r²SCAN+rVV10//rev-vdW-DF2 run on the reaction CH2CH* → CH2* + CH* on Al-terminated Ni2Al3(10-11) (remark: not checked against measurements) finished: energy of reaction with all species adsorbed separately = -1.31 eV
rev-vdW-DF2 run on the reaction HiPr-amd* → iPr-amd* + H* on Ni/Si-terminated NiSi(010) (axes b < a < c), HiPr-amd: N,N'-diisopropylacetamidine, iPr-amd: N,N'-diisopropylacetamidinate (remark: not checked against measurements) finished: energy of reaction with all species adsorbed separately = -0.37 eV
optB88-vdW//rev-vdW-DF2 run on reaction AlH3(N(CH3)3)* → AlH3* + N(CH3)3* on Al/Cu-terminated θ-CuAl2(101) (remark: this method puts whole depositions too far uphill; a bond is so stretched that an adsorbate may be little more than its pieces) finished: energy of reaction with all species adsorbed separately = -0.05 eV
r²SCAN on r²SCAN+rVV10 geometries run on amorphous Nb2O5, reaction Nb-O + HF → Nb-F + H-O of one molecule with one Nb-O bond, mean over 3 typical bonds (remark: the same calculation in r2SCAN+rVV10 missed its lab check on reaction energies; a learned potential made the glass; the search is unsure in glasses with a metal; many such bonds gave no path; at some sites the attacked bond doesn't fully break) finished: ΔE_rxn (vs. free molecule + empty glass, negative = favourable) = -0.30 eV
r²SCAN+rVV10//rev-vdW-DF2 run on MoOI3* → MoI3* + O* on the Si-terminated Mo5Si3(110) surface (remark: this method puts whole depositions too far uphill) finished: energy of reaction with all species adsorbed separately = -1.43 eV
rev-vdW-DF2 run on HCN(a) → CH(a) + N(a) on the Pt(111) facet (remark: not checked against measurements) finished: energy of reaction with all species adsorbed separately = -0.51 eV
PBE0-D3(BJ) on r²SCAN+rVV10 geometries run on amorphous phase of GeSe2, reaction Ge-Se + HF → Ge-F + H-Se of one molecule with one Ge-Se bond, one representative site, d(Ge–Se) = 2.37 Å, ∠Ge–Se–Ge = 98°, attacked Ge bound to 4 Se, leaving Se to 2 Ge (remark: the same calculation in r2SCAN+rVV10 missed its lab check on reaction energies; a learned potential made the glass) finished: ΔE_rxn (vs. free molecule + empty glass, negative = favourable) = 0.25 eV
r²SCAN+rVV10 run on amorphous Al2O3 surface bearing 7.2 OH per square nanometre, etch step *Al + *OH + HF(g) → *Al-F + H2O(g) (HF turning OH into H2O), surface area of 1.11 nm² per cell (remark: not checked against measurements; one patch of a glass that a learned potential made; the surface is metastable, as it has a lower form) finished: reaction energy ΔE = E(separated products) − E(separated reactants), best site found = -0.73 eV
optB88-vdW//rev-vdW-DF2 run on SiBr3I* dissociation to SiBr3* and I* on Mo/Si-terminated t-MoSi2(110) (remark: not checked against measurements) finished: energy of reaction with all species adsorbed separately = -0.56 eV
optB88-vdW//rev-vdW-DF2 run on Al–N(CH3)2 bond cleavage in Al(N(CH3)2)2Cl* giving Al(N(CH3)2)Cl* + N(CH3)2* on the Al termination of NiAl(100) (remark: this method puts whole depositions too far uphill) finished: energy of reaction with all species adsorbed separately = 0.11 eV
RPBE//rev-vdW-DF2 run on COH(a) → CO(a) + H(a) on the Rh(100) facet (remark: not checked against measurements) finished: energy of reaction with all species adsorbed separately = -0.74 eV
PBE0-D3(BJ) on r²SCAN+rVV10 geometries run on amorphous organosilicate dielectric (SiCOH) averaging 0.33 methyl groups per silicon atom (simulated as Si30C10O55H30), reaction Si-O + H2S → Si-SH + H-O of one molecule with one Si-O bond, typical-bond average, N = 3 (remark: the same calculation in r2SCAN+rVV10 missed its lab check on reaction energies; the glass is a bond-switching model; at some sites the attacked bond doesn't fully break) finished: ΔE_rxn (vs. free molecule + empty glass, negative = favourable) = 1.27 eV